According to ωB97M-V//ωB97X-D3(BJ), gaseous TeO2F2 (name: difluorodioxotellurium) (remark: not checked against measurements) has a vertical ionization energy of 12.73 eV, an adiabatic ionization energy of 12.11 eV, a vertical electron affinity of 2.08 eV and an anion vertical detachment energy of 5.10 eV.

According to B2GP-PLYP-D3(BJ)//ωB97X-D3(BJ), gaseous WOCl4(SMe2) (name: tetrachloro(dimethyl sulfide)oxotungsten) (remark: not checked against measurements) has a vertical ionization energy of 9.61 eV, a vertical electron affinity of 2.91 eV, an adiabatic electron affinity of 3.19 eV and an anion vertical detachment energy of 3.34 eV.

At the ωB97M-V//ωB97X-D3(BJ) level, gaseous SnCl3(NHMe) (name: trichloro(methylamido)tin) (remark: not checked against measurements) shows a vertical ionization energy of 9.71 eV, a vertical electron affinity of 0.52 eV, an adiabatic electron affinity of 2.02 eV and an anion vertical detachment energy of 3.49 eV.

According to ωB97M-V//ωB97X-D3(BJ), gaseous Fe(C6H6) (name: (benzene)iron) (remark: not checked against measurements; spin-contaminated) has a vertical ionization energy of 5.91 eV and a vertical electron affinity of 0.15 eV.

At the B2GP-PLYP-D3(BJ)//ωB97X-D3(BJ) level, gaseous SbH2(NCO) (name: dihydrido(isocyanato)antimony) (remark: not checked against measurements) shows a vertical ionization energy of 9.78 eV, an adiabatic ionization energy of 9.38 eV, an adiabatic electron affinity of 0.81 eV and an anion vertical detachment energy of 2.13 eV.

At the B2GP-PLYP-D3(BJ)//ωB97X-D3(BJ) level, gaseous CuH(acac) (name: (acetylacetonato)hydridocopper) (remark: not checked against measurements) shows a vertical ionization energy of 8.91 eV and an adiabatic ionization energy (the cation is rearranged) of 5.76 eV.

At the B2GP-PLYP-D3(BJ)//ωB97X-D3(BJ) level, gaseous Co(O2CH)2 (name: bis(formato)cobalt) (remark: not checked against measurements) shows a vertical ionization energy of 10.57 eV and a vertical electron affinity of 0.87 eV.

At the ωB97M-V//ωB97X-D3(BJ) level, gaseous Si(allyl)(OMe)3 (name: (allyl)trimethoxysilane) (remark: not checked against measurements) shows a vertical ionization energy of 9.09 eV and an adiabatic ionization energy (the cation is rearranged) of 8.26 eV.

According to ωB97M-V//ωB97X-D3(BJ), gaseous NbCl4(NHMe) (name: tetrachloro(methylamido)niobium) (remark: not checked against measurements) has a vertical ionization energy of 10.06 eV, a vertical electron affinity of 2.59 eV, an adiabatic electron affinity of 2.99 eV and an anion vertical detachment energy of 3.24 eV.

At the PBE0-D3(BJ)//ωB97X-D3(BJ) level, gaseous Mo(C2H4)(CO)4 (name: tetracarbonyl(ethylene)molybdenum) (remark: not checked against measurements) shows a vertical ionization energy of 7.99 eV, an adiabatic ionization energy of 7.79 eV, a vertical electron affinity of 1.14 eV, an adiabatic electron affinity of 1.64 eV and an anion vertical detachment energy of 2.10 eV.

According to B2GP-PLYP-D3(BJ)//ωB97X-D3(BJ), gaseous WPhCl5 (name: pentachloro(phenyl)tungsten) (remark: not checked against measurements) has a vertical ionization energy of 9.14 eV, an adiabatic ionization energy of 8.73 eV, a vertical electron affinity of 3.48 eV, an adiabatic electron affinity of 3.75 eV and an anion vertical detachment energy of 3.84 eV.

According to ωB97M-V//ωB97X-D3(BJ), gaseous Se(vinyl)2 (name: divinylselenium) (remark: not checked against measurements) has a vertical ionization energy of 8.12 eV and an adiabatic ionization energy of 7.87 eV.

At the B2GP-PLYP-D3(BJ)//ωB97X-D3(BJ) level, gaseous 1,2,4,5-C6H2F4 (name: 1,2,4,5-tetrafluorobenzene) shows a vertical ionization energy of 9.60 eV and an adiabatic ionization energy of 9.24 eV.

According to B2GP-PLYP-D3(BJ)//ωB97X-D3(BJ), gaseous Ti(NMe2)2 (name: bis(dimethylamido)titanium) (remark: not checked against measurements) has a vertical ionization energy of 5.73 eV, an adiabatic ionization energy of 5.66 eV and a vertical electron affinity of 0.09 eV.

At the PBE0-D3(BJ)//ωB97X-D3(BJ) level, gaseous Ni(NMe2) (name: (dimethylamido)nickel) (remark: not checked against measurements; the double hybrid and the other functionals disagree) shows a vertical ionization energy of 6.70 eV and an adiabatic ionization energy of 6.66 eV.

At the r²SCAN-D4//ωB97X-D3(BJ) level, gaseous GaMe(tBu) (name: (tert-butyl)(methyl)gallium) (remark: not checked against measurements) shows a vertical ionization energy of 6.71 eV, an adiabatic ionization energy of 5.81 eV, a vertical electron affinity of 0.63 eV, an adiabatic electron affinity of 1.03 eV and an anion vertical detachment energy of 1.27 eV.

According to ωB97M-V//ωB97X-D3(BJ), gaseous Al(SiMe3)Cl (name: chloro(trimethylsilyl)aluminium) (remark: not checked against measurements) has a vertical ionization energy of 6.82 eV, a vertical electron affinity of 1.10 eV, an adiabatic electron affinity of 1.60 eV and an anion vertical detachment energy of 1.90 eV.

At the ωB97M-V//ωB97X-D3(BJ) level, gaseous C6H5Br (name: bromobenzene) shows a vertical ionization energy of 9.03 eV and an adiabatic ionization energy of 8.84 eV.

According to r²SCAN-D4//ωB97X-D3(BJ), gaseous RuBr2(CO)2 (name: dibromodicarbonylruthenium) (remark: not checked against measurements) has a vertical ionization energy of 8.95 eV, a vertical electron affinity of 2.12 eV, an adiabatic electron affinity of 3.12 eV and an anion vertical detachment energy of 4.22 eV.

At the B2GP-PLYP-D3(BJ)//ωB97X-D3(BJ) level, gaseous Ir(thd) (name: (2,2,6,6-tetramethyl-3,5-heptanedionato)iridium) (remark: not checked against measurements) shows a vertical ionization energy of 6.79 eV and an adiabatic ionization energy of 6.76 eV.

According to PBE0-D3(BJ)//ωB97X-D3(BJ), gaseous YCl2I (name: dichloroiodoyttrium) (remark: not checked against measurements) has a vertical ionization energy of 9.82 eV, an adiabatic ionization energy of 9.38 eV and an adiabatic electron affinity of 1.65 eV.

At the PBE0-D3(BJ)//ωB97X-D3(BJ) level, gaseous WBr4 (name: tungsten tetrabromide) (remark: not checked against measurements) shows a vertical ionization energy of 7.96 eV, an adiabatic ionization energy of 7.78 eV, a vertical electron affinity of 1.76 eV, an adiabatic electron affinity of 2.27 eV and an anion vertical detachment energy of 2.78 eV.

At the B2GP-PLYP-D3(BJ)//ωB97X-D3(BJ) level, gaseous MoCl4(PMe3) (name: tetrachloro(trimethylphosphine)molybdenum) (remark: not checked against measurements) shows a vertical ionization energy of 7.90 eV, an adiabatic ionization energy of 7.79 eV, a vertical electron affinity of 1.71 eV, an adiabatic electron affinity of 2.56 eV and an anion vertical detachment energy of 3.10 eV.

According to ωB97M-V//ωB97X-D3(BJ), gaseous IrCp(CO)(NCMe) (name: (acetonitrile)(carbonyl)(cyclopentadienyl)iridium) (remark: not checked against measurements) has a vertical ionization energy of 6.12 eV, an adiabatic ionization energy of 5.94 eV, an adiabatic electron affinity (the anion is in loosely held pieces) of 0.51 eV and an anion vertical detachment energy (the anion is in loosely held pieces) of 2.21 eV.